Simulation summary

formula, symmetry, case, theory, remark, surface energy γ relative to the bulk crystal and gas-phase H2 [J/m²]
rhombohedral ordered Sn0.25Ge0.75, #160, "(11-20) slab, 8.5 Å film, hydrogen-capped", LDA, doubtful: it includes the strain energy of another functional's geometry, 0.295
2H-CSi, #186, "(10-10) slab, 16.0 Å film, hydrogen-capped", SCAN, doubtful: it includes the strain energy of another functional's geometry, -0.011